Simulation summary

compound; symmetry; system; theory; result; lab value
Y5BiTe5; C2/m; -; r²SCAN+rVV10; "αV/3 at room temperature (r2SCAN, full QHA) 11.4 ×10⁻⁶ K⁻¹; proportion of the positive part of the thermal expansion coefficient α at room temperature cancelled by phonons with Grüneisen parameter γ < 0, from the r2SCAN functional 0.00 %"; -
Sn2InCo3; P6/mmm; -; the RPA on formation and cohesion (on r²SCAN's orbitals); E_coh (RPA) 3.64 eV/atom; -
(01-15) L11 CuPt surface; R-3m; -; r²SCAN; γ_surf 1.96 J/m^2; -
Ir3Nd5; P4/ncc; -; revTPSS; "volumetric mass density 10.80 g/cm^3; electronic density of states at the Fermi level N(EF) 0.73 per eV per atom"; -
LuScSiO5; C2/c; -; r²SCAN; ΔEf -3.60 eV/atom; -
SrAg; Pnma; -; r²SCAN; "volumetric mass density 5.14 g/cm^3; energy relative to competing phases -34 meV atom⁻¹; cohesive energy 2.62 eV/atom; electronic density of states at the Fermi level N(EF) 0.57 per eV per atom"; SrAg (orthorhombic, Pnma): density 5.13 g/cm³ (X-ray diffraction)
InCd2AgS4; Pmn21; -; G0W0 with spin-orbit coupling; theoretical bandgap energy 1.97 eV; -
Ca3WO6; R-3; -; r²SCAN+rVV10; "electron density-of-states effective mass 4.12 m_0; hole density-of-states effective mass 14.12 m_0; smallest splitting between the lowest and next conduction bands near the conduction band minimum 0.14 eV; minimum directional electron effective mass 1.99 m_0; m*e along the heaviest axis 2.27 m_0; absolute CBM offset between spin channels 0.00 eV"; -
(11-21) Ag5Na surface; P6/mmm; -; r²SCAN; workfunction 3.88 eV; -
(101) sigma-phase PtNb2 surface; -; -; r²SCAN; γ_surf 2.52 J/m^2; -
Sn2GaLa5; I4/mcm; -; r²SCAN+rVV10; ΔEf -0.75 eV/atom; -
Zn7Mg6; R-3m; B interstitial; r²SCAN; "interstitial boron binding energy -1.92 eV; ΔV_rel(B_i) 9.9 Å3; M_tot(host cell + one B atom) − M_tot(host cell) 0.00 μB"; -